Formula & Space group & Case & Functional & Remark & Result \\
\hline
bare amorphous InGaZnO4 & - & recoil ejection of O from the surface, kick along the outward normal to the O atom, which has 1 O-In and 1 O-Ga bonds to the surface and is outermost, 1.16 nm² cell at 0 K, one trajectory after a recoil of 6.035 eV & r2SCAN molecular dynamics & a learned potential made the glass & force on O at 6.61 fs (positive back toward the surface) 4.90 eV/Å; force on O at 15.31 fs (positive back toward the surface) 4.67 eV/Å; force on O at 27.83 fs (positive back toward the surface) 1.21 eV/Å; force on O at 44.16 fs (positive back toward the surface) 0.60 eV/Å; force on O at 62.16 fs (positive back toward the surface) 0.26 eV/Å \\
non-crystalline SiO2 with 4.1 surface OH groups per square nanometer & - & reaction [C2H3O2]* + Mo(C6H6)2 → [C2H3O2]Mo(C6H6)* + C6H6 at a full inhibitor layer of acetic acid (bound by AcOH + OH* → C2H3O2* + H2O; 3.4 per nm²), less one molecule per cell,, 1.45 nm² periodic slab model & HSE06-D3(BJ)//r2SCAN+rVV10 & not checked against measurements; from a constrained structure, not a true saddle; one patch of a glass that a learned potential made; the slab has a lower form & ΔE‡ (from the adsorbed state) 1.97 eV \\
vacuum-separated HfO2 (-111) slab containing 5 cation layers and constructed from the monoclinic structure (space group P21/c) & - & 1 × (O → 2 F) per face per cell, cell area 44 Å² & r2SCAN+rVV10 & not checked against measurements & average bond distance in metal layer 1 counting inward from the surface (mean of top and bottom) 2.117 Å; average bond distance in metal layer 2 counting inward from the surface (mean of top and bottom) 2.126 Å; average bond distance in metal layer 3 counting inward from the surface (mean of top and bottom) 2.125 Å \\
Ru & P63/mmc, no. 194 & self-supporting film (orientation (0001), thickness 1.07 nm), 5 layers of atoms, upper face decorated with ordered chlorine adatoms (7.9 nm⁻²), J ∥ [1-100], T = 300 K & RPBE on rescaled r2SCAN geometries & not checked against measurements; the adsorbed atoms are so close that they probably repel and overlap & G_ball/W (ΔE_F = -0.2 eV) 17.7 G₀/nm; G_ball/W (ΔE_F = -0.1 eV) 19.2 G₀/nm; G_ball/W (ΔE_F = +0.1 eV) 20.4 G₀/nm; G_ball/W (ΔE_F = +0.2 eV) 20.7 G₀/nm \\